{"formula": "3-layer stack of H-MoTe2 in AbA BcB AbA stacking", "case": "anion positions in capital letters, lowest atomic plane first", "xc": "r2SCAN+rVV10", "remark": "not checked against measurements", "Γ-point valence band edge referenced to the upper vacuum level [eV]": -4.990, "fraction of the VBM probability density in layer 1 from the bottom [%]": 19, "fraction of the VBM probability density in layer 2 from the bottom [%]": 62, "fraction of the VBM probability density in layer 3 from the bottom [%]": 19, "vacuum-aligned CBM at fractional position 0.60 along Γ→K (top-side vacuum reference) [eV]": -3.903, "wavefunction weight on layer 1 from the bottom at the conduction band edge E_c [%]": 30}
{"formula": "elementary step cyclo[CCHCH₂CH₂CHCH]* → cyclo[CCHCH₂CHCHCH]* + H* on the Co(0001) surface", "xc": "optB88-vdW//rev-vdW-DF2", "remark": "the same calculation in rev-vdW-DF2 missed its lab check", "activation energy (E_a) relative to the adsorbed reactant state [eV]": 0.36}